## α-cristobalite SiO2(101) at 4.9 NH2/nm², etch step (*O)2Si(OH)2 + H2O(g) → (*O)Si(OH)3 + *OH (H2O breaking the Si-O back bond; once the site has reacted with 1 H2O), simulation box with 1.63 nm² in-plane area
rev-vdW-DF2//r2SCAN+rVV10 results
remark: r2SCAN+rVV10 missed its lab check on barriers; the surface is metastable, as it has a lower form
activation barrier (from the adsorbed state): 1.41 eV
transition-state energy (relative to the separated reactants): 0.93 eV
reverse barrier: 0.80 eV